Simulation summary

FrLiHgSe₂ (I4̄m2) was studied in PET-MAD-S 1.6 (machine-learned potential), where its C44 equals 14.91 GPa, its ν (Hill average) equals 0.247, its longitudinal sound speed in the polycrystalline material equals 2.633 km/s, its speed of sound (shear waves, polycrystal) equals 1.525 km/s and its Debye temperature (elastic) equals 161.7 K.
Within DFT-r2SCAN, a TiPdAu₂(100) slab (Pmmn) (t_film = 9.4 Å) is found to have a density of electronic states g(E) within roughly 0.2 eV on either side of the Fermi level of 0.737 states/eV per atom.
Within DFT-r2SCAN, Fe substituting for Rh in A15 Cr3Rh (Pm-3n) (1 in 8) (remark: doubtful: the cells may be in different spin or electronic states, so their differences needn't come from the stated change) is found to have a substitution energy E_sub of -4.79 eV.
The neutral point defect V_Te (6-fold site) in BiSb₂Te₄ (R3̄m) (28 atoms per supercell, pure elements as reference) was studied in r2SCAN+D3(BJ), where its formation energy E_f equals -0.15 eV.
Within TM, PtCuAl₄ (C2/m) is found to have a density of electronic states g(E) within roughly 0.4 eV on either side of the Fermi level of 0.345 states/eV per atom.
Within DFT-HSE06, the (100) surface of MgBeSn2As4 (I-4) (14.4 Å film) is found to have a calculated minimum direct band gap of 1.513 eV.
A (112̄0)-oriented film of Y₂CF₂ (~7 Å thick, indexed on the ordered crystal's axes, outermost Y replaced by Sc) was studied in N12, where its calculated minimum direct band gap equals 1.781 eV.
The point defect Pt_Bi in R-phase BiFeO₃ (1/8 substitution) was studied in DFT-HSE06 (remark: doubtful), where its calculated largest energy gap near the Fermi level equals 1.365 eV, its calculated occupied-unoccupied gap equals 1.104 eV, its total spin magnetic moment of the cell equals 1 μ_B and its max. atomic spin moment m_s equals 4.127 μ_B.
Within WC, the (110) surface of MgZrPdZn (F-43m) (18.3 Å film) is found to have a calculated electronic band gap of 0.00 eV.
The point defect S_O (5-fold site) in paraelectric BaAl₂O₄ (1/24 substitution) was studied in DFT-HSE06, where its calculated largest energy gap near the Fermi level equals 5.289 eV and its calculated occupied-unoccupied gap equals 5.289 eV. When undoped BaAl2O4 (P63) is measured, the band gap is 5.8 eV (approximate).
a Sc₂IrAg(110) slab (Fm3̄m) (t_film = 4.6 Å) was studied in PET-OMat-S (machine-learned potential), where its surface formation energy equals 1.06 J/m2.
Within r2SCAN-L, ZrIr2Zn (Fm-3m) (remark: doubtful: it includes the strain energy of another functional's geometry) is found to have a ΔE_f of -0.71 eV/atom.
The neutral point defect V_Br in CsO₄Br (I4₁/amd) (periodic cell with 24 atoms) was studied in DFT (LDA), where its calculated largest energy gap near the Fermi level equals 2.206 eV and its calculated occupied-unoccupied gap equals 0.178 eV.
The neutral point defect Hfᵢ in Hf₂CSn (R3̄m) (periodic cell with 28 atoms) was studied in HSEsol, where its density of electronic states g(E) within roughly 0.4 eV on either side of the Fermi level equals 0.358 states/eV per atom.
The neutral point defect Au_Pt in Mg₄Pt₂PdAu (R3̄m) (periodic cell with 32 atoms) was studied in DFT-HSE06, where its density of electronic states g(E) within roughly 0.4 eV on either side of the Fermi level equals 0.268 states/eV per atom.
a MgNi₆Ge₆(101̄1) slab (P6/mmm) (t_film = 11.4 Å) was studied in DFT-r2SCAN, where its calculated electronic band gap equals 0.00 eV.